Task: estimate the HSE06 result for ZrAu3 (Pmmn) (with b the longer of the a and b axes) (remark: not checked against measurements).
Answer: Sharvin conductance per unit area through the (001) plane 0.386 ×10¹⁵ S/m², Sharvin conductance per unit area through the (100) plane 0.461 ×10¹⁵ S/m², Sharvin conductance per unit area through the (010) plane 0.691 ×10¹⁵ S/m², Sharvin conductance per unit area through the (110) plane 0.534 ×10¹⁵ S/m², Sharvin conductance per unit area through the (101) plane 0.457 ×10¹⁵ S/m² and Sharvin conductance per unit area through the (011) plane 0.547 ×10¹⁵ S/m²

Task: estimate the HSE06 on r2SCAN+rVV10 geometries result for a T-phase (P42/nmc) Hf0.5Zr0.5O2 (110) film with 2 layers of metal ions and vacuum on both sides (indexed on a 3.6 × 3.6 × 5.2 Å cell, Hf and Zr in alternate planes, in-plane lattice relaxed, with areas as cut, bare, held to its symmetry) (remark: not checked against measurements).
Answer: polymorph energy of the bulk from which the slab was cut, measured from the monoclinic (P21/c) bulk 124.8 meV per cation